First-principles data

gas-phase reaction of Cu(OH) with a free electron to produce Cu and the OH⁻ anion
functional: r2SCAN-D4//ωB97X-D3(BJ)
remark: not checked against measurements
thermochemical threshold Eth(0 K): 1.54 eV

H3PO4-mediated V–O bond scission in the V2O5 model cluster VO(OH)2-OVO(OH)2 in water, explicit solvation by 3 further H2O, 1 mol dm⁻³ etchant, mechanism in which the metal first coordinates the new ligand
functional: B3LYP-D4/C-PCM
remark: this method missed its lab check; the metal has fewer neighbors than in many solids, so may react far more easily than its film; the metal may hold too few waters; ωB97M-V's barriers on metals are below measured ones; forms with a further bridge, which can be much lower, were left out
Gibbs free energy increase at 25 °C between the two points that define the ωB97M-V barrier: 35.7 kJ mol⁻¹

model ruthenium native oxide, disordered RuO2 on Ru(0001), OH density 3.8 per nm², TiCl4 adsorbed, A = 1.57 nm² per cell
functional: optB88-vdW//r2SCAN+rVV10
remark: not checked against measurements; a structure isn't fully relaxed; its electronic state is in doubt; one patch of a glass that a learned potential made; the reference surface relaxed to a lower form
molecular adsorption energy (negative if bound): -2.15 eV

perovskite SrTiO3:Cd (1 Cd_Sr per 4 f.u.), stress-free, space group P1, pseudocubic axes a ≤ b ≤ c
functional: DFT (PBEsol)
remark: not checked against measurements; functionals disagree on how polar it is; omits the quantum motion that keeps real SrTiO3 non-polar; includes local shifts around the defects
average a-axis polar displacement of titanium atoms: 0.007 Å
mean Ti polar displacement ⟨ub⟩: 0.050 Å
mean polar off-centring of titanium along the c axis: 0.066 Å

amorphous form of InGaZnO4, random atom, defects: none
functional: LAK ΔSCF on r2SCAN geometries
remark: not checked against measurements; a learned potential made the glass
O 1s ⟨ΔEb⟩ over the 7 sites with bonds to 1 In, 1 Ga and 2 Zn (zero at the mean O binding energy of the film without defects): 0.02 eV
ΔEB(Zn 2p) relative to the Zn average in the defect-free film (mean of 16 sites): -0.09 eV
Zn 2p chemical shift with respect to the average Zn 2p binding energy in the defect-free film, lowest of 16 sites: -0.55 eV
maximum ΔEB(Zn 2p) over 16 sites, referenced to the mean for Zn in the defect-free film: 0.65 eV
1-standard-deviation spread of the Zn 2p XPS chemical shift over 16 sites: 0.34 eV
Zn 2p core-level shift (CLS) averaged over the 10 sites with 4 O as bonded neighbours and referenced to the mean Zn binding energy in the defect-free film: -0.10 eV

4H-SiC (P6_3mc, No. 186), K_Si defect, lattice site of multiplicity 2 and Wyckoff letter a, bonded to 4 C, bond lengths averaging 1.88 Å
functional: HSE06 hybrid DFT
remark: the host's gap may be too narrow
(+/0) CTL above the VBM: 1.15 eV
(+/0) CTL below the CBM: 1.99 eV
(0/-) CTL above the VBM: 1.54 eV
(0/-) CTL below the CBM: 1.60 eV
(-/2-) CTL above the VBM: 2.12 eV
(-/2-) CTL below the CBM: 1.02 eV

clean Pt(111), one impact of a neutral 6.8 eV Xe atom, 45° off normal, 0 K slab, initial line of flight 1.72 and 1.99 Å from two Pt atoms of the top layer, depth z positive into the slab from the outermost host atom
functional: r2SCAN molecular dynamics
remark: one trajectory, not a mean
depth of the impinging particle after 1.3 fs of simulation time: -4.31 Å
depth of the impinging particle after 24 fs of simulation time: -3.80 Å
depth of the impinging particle after 44.4 fs of simulation time: -3.33 Å
depth of the impinging particle after 64.9 fs of simulation time: -2.87 Å
depth of the impinging particle after 85.7 fs of simulation time: -2.42 Å
depth of the impinging particle after 108.5 fs of simulation time: -2.05 Å

polar orthorhombic (Pca2_1) Hf0.5Zr0.5O2, Al on 6.25% of cation sites, Gd on 6.25% of cation sites, compensating O vacancies on 3.12% of O sites, stress-free, Hf14Zr14Al2Gd2O62 SQS supercell, one configuration
functional: r2SCAN meta-GGA
remark: linear only in small fields
direction-averaged clamped-strain static permittivity: 29.6
static dielectric constant for E ∥ a (long axis), clamped cell: 21.0
static dielectric constant along b at fixed strain: 28.3
ε33^S (static, polar axis c): 39.4

cristobalite-like GeSe2 (I-42d), Cr on Ge's site
functional: DD-RSH-CAM
remark: this method missed its lab check
maximum stable charge state, q_max: 1 e
lowest charge state that is stable: -2 e

gas-phase dissociation SnMe3(dmp) → SnMe2(dmp) + CH3, dmp: 3-dimethylaminopropyl
functional: r2SCAN-D4//ωB97X-D3(BJ)
remark: not checked against measurements
bond dissociation energy at 0 K: 2.60 eV

clean Au(111), ordered monolayer of the phosphonic acid C18H39O3P (R-PO(OH)2 → RPO3H* + ½ H2, R = octadecyl), areal density 4.58 nm⁻², 1-molecule supercell
functional: rev-vdW-DF2
remark: this kind of calculation missed its lab check; without the herringbone reconstruction
SAM thickness (uncoated surface's top atom to molecules' top atom, H atoms excluded): 21.3 Å

clean W(110), surface W atom (bonded to 10 W, and to N and C of the adsorbate; 0.1 Å above the adsorbate-free surface's top heavy atom) beside reacted Zr(NMe2)4 (split into C8H23N4Zr (on W) and H (on W)), surface coverage 0.88 nm⁻²
functional: RPBE ΔSCF on r2SCAN+rVV10 geometries
remark: its lab check passed, but had no case like this; other products may be lower
EB(W 4f7/2) (EF = 0, calibrated to one experimental line): 31.42 eV
XPS chemical shift of W 4f7/2 from the substrate component: 0.03 eV

α-cristobalite SiO2 (101) with silanol number αOH = 4.9 nm⁻² (single silanols), Cl atom (in Cl2OV; bonded to V; one of 2 alike) of the adsorbed product of the step O-H* + VOCl3 → O-VOCl2* + HCl, surface coverage 0.61 nm⁻²
functional: PBEsol ΔSCF on r2SCAN+rVV10 geometries
remark: its lab check passed, but had no case like this; the product may have lower forms
binding energy Eb of the chlorine 2p3/2 level with respect to the vacuum level of the surface without adsorbates (calibrated to one measured line): 205.52 eV

clean NiAl(110) slab, Cl atom (bonded to 2 Ni and Al of the surface) of reacted ClF3 (split into Cl (on Al and Ni) and 3 × F (on Al)), surface coverage 1.08 nm⁻²
functional: r2SCAN ΔSCF on r2SCAN+rVV10 geometries
remark: not checked against measurements; other products may be lower
Cl 2p3/2 chemical shift from chlorine bonded to 3 F in the free ClF3 molecule, vacuum-referenced by adding the adsorbate-free surface's work function: -8.99 eV
initial-state Cl 2p3/2 binding energy shift (vs. Cl bound to 3 F in gaseous ClF3, work function of the adsorbate-free surface added): -5.33 eV
core-hole relaxation component of the chlorine 2p3/2 binding energy shift relative to Cl bonded to 3 F in an isolated ClF3 molecule, vacuum-aligned by adding the work function of the adsorbate-free slab: -3.66 eV

gas-phase dissociation BMe2(NEt2) → BMe2 + NEt2
functional: r2SCAN-D4//ωB97X-D3(BJ)
remark: not checked against measurements
bond dissociation energy at 0 K: 4.85 eV

gaseous WO2, 10 Pa in a N2 background of 100 Pa
functional: unimolecular rate theory on ωB97M(2)//PBE0-D3(BJ)
remark: the same calculation in ωB97M-V missed its lab check on main-group rates; spin-orbit coupling is treated only roughly; a ground state's spin is unsure
log10(k_max / s⁻¹) for total one-step unimolecular decomposition at 100 °C, with k_max an upper bound: -82.9
log10(k_max / s⁻¹) for total one-step unimolecular decomposition at 200 °C, with k_max an upper bound: -63.3
log10(k_max / s⁻¹) for total one-step unimolecular decomposition at 300 °C, with k_max an upper bound: -50.6
log10(k_max / s⁻¹) for total one-step unimolecular decomposition at 400 °C, with k_max an upper bound: -41.6

Mo(111) surface reaction step MoO2Br2(s) + SiH3(s) → MoO2Br(s) + SiH3Br(s), with (s) denoting an adsorbed surface species
functional: r2SCAN+rVV10//rev-vdW-DF2
remark: the same calculation in rev-vdW-DF2 missed its lab check; only an estimate, as no saddle converged
Ea relative to separately adsorbed reactants: 2.53 eV

VSi2 (10-13) (P6_222, No. 180), outer planes as cut: V/Si2/Si/V2 at depths of 0.0/0.3/0.6/0.9 Å
functional: RPBE//rev-vdW-DF2
remark: not checked against measurements
E_surf (at mid-range chemical potentials): 2.3 J/m²

thermal ALD of TaSi2 on Si-terminated TaSi2(10-12) from TaBr5, then Si3H8, doses: 10 Pa for 2 s then 100 Pa for 10 s, with 5 s purges
functional: a mean-field microkinetic model on RPBE//rev-vdW-DF2 (worse than guessing on published processes)
remark: this model missed its lab check; some by-products' volatility is assumed; saturation is unsure, as dense layers rebuild the surface; no growth of TaSi2; that may be false, as this functional puts deposition too far uphill
net growth per cycle (GPC) of Si at 400 °C: 0.14 atoms/nm²
net growth per cycle (GPC) of Ta at 400 °C: 0.068 atoms/nm²

gaseous HfCp2H2, name: bis(cyclopentadienyl)dihydridohafnium
functional: ωB97M-V//ωB97X-D3(BJ)
remark: not checked against measurements
ionisation energy (vertical): 8.96 eV
IE_ad (rearranged cation structure): 6.88 eV
electron affinity E(optimized neutral) − E(optimized anion): 0.20 eV
anion VDE: 0.30 eV

[Hg(C3H4N2)(H2O)5]²⁺(aq), octahedral, singlet, ligand bound by 1 ring N, protonated at ring N; ligand, in any protonation state: pyrazole
functional: B3LYP-D4/C-PCM with 12 explicit outer waters
average Hg–N(ring) bond length: 2.130 Å
mean bond length ⟨Hg–Ow⟩: 2.553 Å
H-bond count with outer waters (solute as donor): 9
number of solute–outer water hydrogen bonds with the solute as acceptor: 4

amorphous form of In2O3, O atom (bonded to 3 In; 2.94 Å from the defect) at an O vacancy (charge 0; the missing O was bonded to 4 In; nearest metals In at 2.0 Å, In at 2.0 Å, In at 2.4 Å, In at 2.7 Å and In at 4.0 Å)
functional: HSE06 on r2SCAN geometries
remark: such values missed their lab check; a learned potential made the glass; it may ionize in a larger cell
¹⁷O quadrupolar coupling constant C_Q: 6.27 MHz

clean C54-TiSi2(001) surface, reaction MoO2Cl2 → MoO2Cl* + Cl* at a full inhibitor layer of ethanol (bound by EtOH → C2H5O* + H*; 5.1 per nm²), A = 1.57 nm² per cell
functional: optB88-vdW//r2SCAN+rVV10
remark: not checked against measurements; from a constrained structure, not a true saddle; the slab has a lower form; the top may be a constrained point on the way into the layer
apparent barrier (transition state vs. separated reactants): -0.32 eV

(100)-oriented β-ZrF4 surface, reaction Zr* + 4 F* + H2(g) → Zr vacancy + ZrHF3(g) + HF(g) at a top Zr atom (originally bonded to 6 F), surface area of 1.54 nm² per cell
functional: r2SCAN+rVV10
remark: this method missed its lab check on which materials etch
ΔE_rxn per atom removed (overall reaction): 5.70 eV

gas-phase reaction Hf(NMe2)3(OPh) → Hf(NMe2)3 + OPh
functional: ωB97M-V//PBE0-D3(BJ)
remark: not checked against measurements
bond dissociation enthalpy, ΔH_298: 450.1 kJ mol⁻¹
Gibbs energy change on reaction at 298 K and 1 bar: 399 kJ mol⁻¹
Gibbs energy change on reaction at 500 K and 1 bar: 361 kJ mol⁻¹
Gibbs energy change on reaction at 700 K and 1 bar: 323 kJ mol⁻¹

gas-phase reaction of Ta(SH) with a free electron to produce Ta and the SH⁻ anion
functional: B2GP-PLYP-D3(BJ)//ωB97X-D3(BJ)
remark: not checked against measurements; a ground state's spin is unsure; spin-contaminated; an atom's spin-orbit lowering may be too small
thermochemical threshold Eth(0 K): 1.10 eV

butanal adsorbed on bare monoclinic WO3(001), molecular adsorption, coverage 0.92 nm⁻²
functional: rev-vdW-DF2//r2SCAN+rVV10
adsorption energy, defined as E(adsorbate/surface) − E(surface) − E(free adsorbate): -1.20 eV

the bcc Mo(110) / 3 atomic planes of Ta-terminated rock-salt TaN(111) / hcp Ru(0001) junction, listed from the bottom up, matched at 10:9:12 surface cells, strained by up to 2.5%, each crystal's close-packed rows turned from the last one's by 0° then 29°
functional: LAK + Landauer transport
remark: the same calculation in r2SCAN missed its lab check on sharp joins of pure metals; an idealized interface
specific resistance: 1.75 fΩ m²
average probability that an electron coming from the lower Mo is reflected: 62.5 %
mean reflection coefficient for electrons arriving from the top Ru layer: 77.0 %
specific Landauer conductance (per unit area): 0.3988 ×10¹⁵ S/m²

the gas-phase dissociation AlMe2Cl → AlMeCl + CH3
functional: CCSD(T)//ωB97X-D3(BJ)
remark: not checked against measurements
bond dissociation energy at 0 K: 3.54 eV

neutral N atom interacting with a neutral Sc atom in vacuum, lowest electronic state found, relative to the separated-atom limit
functional: scalar-relativistic MP2
remark: not checked against measurements; less sure, as one determinant describes the pair poorly
interaction energy ΔE_int at 0.9 Å: 35.73 eV

a-Al2O3 on a-InGaZnO4, O atom (bonded to 3 Al at 1.80 to 1.91 Å; 1.9 Å from the defect's centre; 5.2 Å into the amorphous Al2O3 from the interface) at an O vacancy with added 2 F (charge 0; 5.6 Å into the amorphous Al2O3 from the interface) in a stack
functional: PBEsol ΔSCF on HSE06 geometries
remark: atoms' shifts narrowly missed their lab check; one small model of the interface
O 1s core-level shift relative to the same atom in the defect-free structure: 0.53 eV
initial-state O 1s binding energy shift relative to the same atom in the defect-free structure: 0.60 eV
screening part of the defect-induced O 1s core-level shift (same atom, with vs. without the defect): -0.07 eV

loss of one Cl from SiCl3OC(CH3)(CHC(CH3)(O))* to form SiCl2OC(CH3)(CHC(CH3)(O))* and Cl* on mixed Ni/Si-terminated NiSi(111)
functional: harmonic transition-state theory on RPBE//rev-vdW-DF2
remark: a lower, chelated state may have been missed; the saddle is mainly another motion than the bond's breaking
log10 of the forward rate coefficient in s⁻¹ at 200 °C: 1.1
log10 of the forward rate coefficient in s⁻¹ at 300 °C: 3.0
log10 of the forward rate coefficient in s⁻¹ at 400 °C: 4.3